{"compound": "LiRbO(001) surface", "space_group": "P4/nmm", "method": "DD-RSH-CAM, with the vacuum from r²SCAN+rVV10", "DD-RSH-CAM ionization potential of the most stable surface [eV]": 2.18, "electron affinity (EA) from the DD-RSH-CAM hybrid functional [eV]": -2.69}